compound; space group; system; method; remark; result
ZrTiSi; P-62m, #189; -; DFT-PBEsol; -; volume 17 Å³/atom
δ-NbNi3; -; -; DFT-HSE06; -; density of states N(E) averaged over approximately E_F ± 0.2 eV 0.399 states/eV per atom
Na2GaI3; Immm, #71; -; DFT-r2SCAN; -; m_h* (harmonic average over directions) 0.603 m0
Ca2AgMg; Amm2, #38; -; DFT-HSE06; -; "v_t (polycrystal) 1.795 km s⁻¹; θ_D from elastic constants 191.9 K"
L10 NiFe; P4/mmm, #123; under uniaxial strain of +1.5% in the [100] direction; DFT-r2SCAN; without LO-TO splitting; maximum zone-center phonon frequency (no LO-TO splitting) 305 1/cm
InGa2P2As; I-4m2, #119; -; SCAN0; -; calculated direct band gap 2.379 eV
IrNiSn4; R-3m, #166; -; DFT (LDA); -; density of states N(E) averaged over approximately E_F ± 0.2 eV 0.410 states/eV per atom
ordered Ge0.8Sn0.1Si0.1; Cm, #8; -; DFT-HSE06; doubtful: it includes the strain energy of another functional's geometry; mixing enthalpy with respect to C2/m Ge4Si and C2/m Ge4Sn 8.371 meV/atom
Ag2Rh3Zn; P4/mmm, #123; -; DFT-HSE06; -; calculated E_g 0.0 eV
Ti2NiAl8; P4/mmm, #123; -; DFT (LDA); -; density of states N(E) averaged over approximately E_F ± 0.4 eV 0.481 states/eV per atom
BaAlAgGe2; I-4m2, #119; -; PET-OMAD-S (machine-learned potential); -; volume 22 Å³/atom
Pd2Au7; P-31m, #162; -; DFT-r2SCAN; -; "length of lattice vector a 5.006 Å; c-axis length 7.010 Å; mass density 17.37 g/cm^3; mean nearest-neighbour distance 2.845 Å; mean interatomic distance between palladium and its 12 nearest neighbouring atoms 2.867 Å"
BeCdSn2Sb2As2; Fmm2; -; AM05; doubtful: it includes the strain energy of another functional's geometry; mixing enthalpy with respect to I-42m BeCdSn2As4 and I-42m BeCdSn2Sb4 21.94 meV/atom
CoAl2Si; P63/mmc; -; rMS-RPBEl; -; volume 13 Å³/atom
MoVC; I-42d, #122; -; DFT-HSE06; -; formation energy per atom -0.3 eV atom⁻¹
N2O; Pnma; at 4 GPa; PET-OMAD-S+D3(BJ) (machine-learned potential); -; minimum optical phonon frequency ω_min at the Γ point (imaginary modes negative) 55.64 1/cm
Sn8PbSi; I-4, #82; -; DFT (LDA); -; volume 32 Å³/atom
Nb5Cr; Cmmm; at 5 GPa; HISS; -; volume 16 Å³/atom
Rb2NaLiS2; P-4m2; -; DFT-HSE06; -; calculated direct band gap 3.851 eV
BaSc2O2; I4/mmm, #139; -; DFT-HSE06; -; formation energy per atom -2.4 eV atom⁻¹
ordered Sr0.5Ca0.5I0.25Br1.75; Cm, #8; -; DFT (LDA); -; volume 33 Å³/atom
BaAuIn3; I4mm, #107; -; DFT-HSE06; -; volume 28 Å³/atom
CaClBr; P21/m, #11; -; DFT-r2SCAN; -; "mean clamped-ion dielectric constant 3.031; long-wavelength index of refraction (isotropic average) 1.741"
strontium hexafluorosilicate (SrSiF6); Fm-3m, #225; -; DFT-PBEsol; -; VRH Poisson's ratio 0.331